Simulation summary

Task: estimate the HSE06-D3(BJ)//r²SCAN+rVV10 result for the reaction SiH2(NEt2)2 → SiH2(NEt2)* + NEt2* (dissociative adsorption) on bare β-Si3N4(0001) (in-plane supercell area of 1.50 nm²).
Answer: calculated E_gap (thin slab, incl. surface states, before reaction) 3.77 eV, highest occupied level of the slab relative to the vacuum level before the reaction -6.76 eV and position of the initial slab's lowest empty electronic state relative to E_vac -2.99 eV

Q: What does r2SCAN meta-GGA give for the fluorine-barium pair (Fᵢ–Ba(Hf)) in monoclinic HfO₂ in No. 14 (most stable configuration of each charge state) (remark: not checked against measurements)?
A: The transition level ε(-/3-) measured from the VBM is 1.40 eV, the pressure coefficient of the (-1/-3) transition level relative to the valence band maximum is 26 meV/GPa and the pressure coefficient of the (-1/-3) transition level relative to the conduction band, as depth below the CBM is -21 meV/GPa.

Task: estimate the r²SCAN+rVV10 result for EtSH adsorbed on AlN(10-10), with one F on each top Al and one H on each top N (molecularly adsorbed at 1.08 per nm²) (remark: not checked against measurements).
Answer: E_ads (negative for stable adsorption) -0.67 eV

Q: What does r²SCAN+rVV10 give for a Si atom (in C3H9Si; bonded to 3 C, and to O of the surface) of reacted SiMe3Cl (split into C3H9Si (on O) and Cl (on Ga)) on clean β-Ga₂O₃(010) slab (0.73 nm⁻² coverage) (remark: the surface is metastable, as it has a lower form; other products may be lower)?
A: The silicon–carbon bond length is 1.87 Å, the adsorbate–surface Si–O bond length is 1.70 Å and the Δz above the uppermost heavy atom of the adsorbate-free surface is 1.8 Å.

Q: What does r²SCAN+rVV10 give for one Ne atom in TiSi₂O₆ in non-crystalline form (at one cell's bottleneck, in a ring of 2 Ti, 4 Si and 6 O atoms, centred 1.91 Å from the nearest atom of the undisturbed glass, closest contact Ne to O 2.45 Å, at the transition state) (remark: a learned potential made the glass)?
A: The neon partial charge from Bader analysis is -0.03 e, the maximum host-atom displacement is 0.57 Å and the host strain energy is 0.21 eV.

Task: estimate the HSE06-D3(BJ)//r²SCAN+rVV10 result for the reaction Mn(PF3)2* + 2 Cl* → Mn vacancy + MnCl2(PF3)2(g) at a top Mn atom (originally bonded to 5 Cl) on MnCl₂(101̄4) (surface area of 1.58 nm² per cell) (remark: not checked against measurements; a state may be metastable).
Answer: energy change on desorption of the etch product 2.42 eV

Task: estimate the rev-vdW-DF2 result for the reaction Ir(C2H4)(Cp)* → Ir(C2H4)* + (Cp)* on Ir(100) (remark: this method puts whole depositions too far uphill; an adsorbate's ring lies on the surface, and has nearly left its metal).
Answer: ΔrE for separately adsorbed species -0.70 eV

Q: What does r²SCAN+rVV10//rev-vdW-DF2 give for the elementary step SiCH₃(ads) + H(ads) → CH₄(ads) + Si(ads) on W(110) (remark: the same calculation in rev-vdW-DF2 missed its lab check; only an estimate, as no saddle converged)?
A: The activation energy relative to the separately adsorbed reactants is 1.69 eV.

Task: estimate the PBEsol + harmonic transition-state theory on rescaled r²SCAN geometries and vibrations result for Pᵢ migration in cubic NTi in No. 225 (P on the N sublattice in equilibrium, displaced N ejected, ambient 1 bar of P2, dilute-limit, compound formation neglected) (remark: not checked against measurements; the small cell strains the interstitial, raising its energy; the small cell strains the saddle, raising its energy; a lower path may have been missed).
Answer: common logarithm of the permeability coefficient in atoms per metre per second at 100 °C -102.8, common logarithm of the permeability coefficient in atoms per metre per second at 400 °C -48.9 and common logarithm of the permeability coefficient in atoms per metre per second at 800 °C -24.0

Q: What does HSE06 hybrid DFT give for a copper-for-aluminum substitution (Cu(Al)) in cubic ordered AlSb₀.₇₅As₀.₂₅ in No. 215 (chemically ordered alloy)?
A: The d_min(Cu–As), q = 0 is 2.38 Å, the off-center distance of the Cu dopant, charge state 0 is 0.16 Å, the d_min(Cu–As), q = -1 is 2.41 Å, the off-center distance of the Cu dopant, charge state -1 is 0.10 Å, the d_min(Cu–As), q = -2 is 2.41 Å and the off-center distance of the Cu dopant, charge state -2 is 0.06 Å.

Q: What does r²SCAN with half a core hole give for an O atom (neighbours Ga at 1.91 Å (which has 4 O), Zn at 1.94 Å (4 O), Zn at 1.99 Å (3 O), Zn at 2.13 Å (4 O); 2.28 Å from the defect) at an O vacancy (charge +2; the missing O was bonded to 1 Ga and 3 Zn; nearest metals Zn at 2.2 Å, Zn at 2.3 Å, Zn at 2.3 Å, Ga at 2.7 Å and Zn at 3.2 Å) in amorphous oxide with a metal composition of In:Ga:Zn = 1:1:2 (remark: such values missed their lab check; a learned potential made the glass)?
A: The E_onset(with defect) − E_onset(without defect) for the same atom's O K-edge absorption is -0.26 eV and the O K-edge XAS centroid shift vs. the same atom in the defect-free structure is -0.35 eV.

Q: What does HSE06 ΔSCF on r²SCAN+rVV10 geometries give for a Cl atom (in Cl5Si2; bonded to Si; one of 5 alike) of reacted Si2Cl6 (split into Cl5Si2 (on O) and Cl (on Zn)) on hydroxylated wurtzite ZnO(0001) (5.6 bridging OH/nm²) (0.92 nm⁻² coverage) (remark: not checked against measurements; the slab has an unscreened polarization field; other products may be lower)?
A: The EB(Cl 2p3/2) − EB(Cl 2p3/2, Cl bonded to Si in Si₂Cl₆ gas) is -2.55 eV.